DFT results

According to PET-OMat-S (machine-learned potential), Pt3In in I4/mmm, tetragonal has a bulk modulus B0 of 186 GPa.
According to r2SCAN, AgAlGeSe4 in I-4 has a bulk modulus B0 of 36 GPa.
According to PBEsol, YNiAl4Ga2 in R-3m, rhombohedral has a bulk modulus B0 of 85 GPa.
According to MACE-MPA-0 (machine-learned potential), Ni3GeSe4 in Pc has a bulk modulus B0 of 72 GPa.
According to SevenNet-0 (machine-learned potential), VMoB2 in Amm2, orthorhombic has a bulk modulus B0 of 242 GPa.
At the PET-OMat-S (machine-learned potential) level, Pb4MnSe4Te in I-4, tetragonal shows a bulk modulus B0 of 32 GPa.
According to SevenNet-0 (machine-learned potential), LiCuHgSnTe4 in I-4 has a bulk modulus B0 of 31 GPa.
At the HSE06 level, silver aluminium selenide (AgAlSe2) in P42/m, tetragonal shows a bulk modulus B0 of 6 GPa.
At the PBEsol level, Ta8Ru3Zn in P4/mmm shows a bulk modulus B0 of 236 GPa.
According to r2SCAN, Au6Si in P4/mmm, tetragonal has a bulk modulus B0 of 144 GPa.
According to SevenNet-0 (machine-learned potential), Mo12IrPt3 in Fm-3, cubic has a bulk modulus B0 of 278 GPa.
According to MACE-MPA-0 (machine-learned potential), Ni2TiO4 in Fd-3m has a bulk modulus B0 of 169 GPa.
According to PBEsol, Mg5Ir6Al in Immm, orthorhombic has a bulk modulus B0 of 167 GPa.
According to MACE-MPA-0 (machine-learned potential), TaV2Cr4Mo in Pmmm, orthorhombic has a bulk modulus B0 of 241 GPa.
At the PBEsol level, IrPd2 in I4/mmm, tetragonal (on the lattice of CoPd2) shows a bulk modulus B0 of 377 GPa.
At the r2SCAN level, Hf5In3 in Cmmm, orthorhombic shows a bulk modulus B0 of 105 GPa.
According to SevenNet-l3i5 (machine-learned potential), RbHg4Bi3 in P4/mmm, tetragonal has a bulk modulus B0 of 28 GPa.
According to MACE-MPA-0 (machine-learned potential), Fe2PtCo3Ir2 in Pmmm has a bulk modulus B0 of 210 GPa.
According to PBEsol, ordered Ta2.5Nb1.5N3 in C2/m, monoclinic has a bulk modulus B0 of 321 GPa.
At the PET-OMat-S (machine-learned potential) level, MnPd7 in R-3m, rhombohedral shows a bulk modulus B0 of 145 GPa.
According to r2SCAN, Sc3Ir2Mg3 in P-62m, hexagonal has a bulk modulus B0 of 91 GPa.
At the r2SCAN level, MgAu5Ag2 in I4/mmm, tetragonal shows a bulk modulus B0 of 128 GPa.
At the SevenNet-l3i5 (machine-learned potential) level, ScPdGa in P63/mmc shows a bulk modulus B0 of 110 GPa.
According to PBEsol, CaPd3Ge in Imma has a bulk modulus B0 of 100 GPa.
At the PET-OMat-S (machine-learned potential) level, Ca2NiGa3Al4 in P-4m2, tetragonal (remark: doubtful: the cell is unstable against strain in DFT) shows a bulk modulus B0 of 62 GPa.
According to PET-OMAD-S+D3(BJ) (machine-learned potential), Sc6YInAl4N12 in Cm has a bulk modulus B0 of 156 GPa.
At the PBEsol level, Sr3SnS in Pm-3m shows a bulk modulus B0 of 35 GPa.
At the PET-OMat-S (machine-learned potential) level, Mn3Ir in I4/mmm shows a bulk modulus B0 of 142 GPa.
At the r2SCAN level, InAlAsSb in Pmc21 shows a bulk modulus B0 of 57 GPa.
At the PBEsol level, MgIr2Sn2 in Pmmn, orthorhombic shows a bulk modulus B0 of 140 GPa.
At the PET-MAD-S 1.6 (machine-learned potential) level, Ta3VC4 in Pm-3m shows a bulk modulus B0 of 254 GPa.
According to HSE06, Ni5CuAl4 in P4/mmm, tetragonal has a bulk modulus B0 of 171 GPa.